crystal, symmetry, functional, remark, result
BaZnOSe, "P3m1, no. 156", DFT (r2SCAN), doubtful, hole conductivity effective mass (directional harmonic mean) 0.402 m_e
Sr2MgSbAs, Cmc21, AK13, -, hole conductivity effective mass (directional harmonic mean) 0.623 m_e
Ba2SrSnSe3S, "Pm, no. 6", hybrid DFT (HSE06), doubtful, hole conductivity effective mass (directional harmonic mean) 0.517 m_e
CsInF2Cl2, "P4/mmm, no. 123", DFT (r2SCAN), doubtful, hole conductivity effective mass (directional harmonic mean) 2.032 m_e
Cd3MgS2Se2, "R3m, no. 160", DFT (PBEsol), -, hole conductivity effective mass (directional harmonic mean) 0.316 m_e; modulus of rigidity (Hill average) 16.37 GPa; Hill Young's modulus E_H 44.68 GPa; C11 82.59 GPa; C12 44.08 GPa
In2GaAlSb4, "Pm, no. 6", TASK, -, hole conductivity effective mass (directional harmonic mean) 0.102 m_e
K2CdSnS4, I-4, DFT (LDA), -, hole conductivity effective mass (directional harmonic mean) 0.683 m_e
RbNaZnS2, "C2/c, no. 15", DFT (r2SCAN), -, hole conductivity effective mass (directional harmonic mean) 0.993 m_e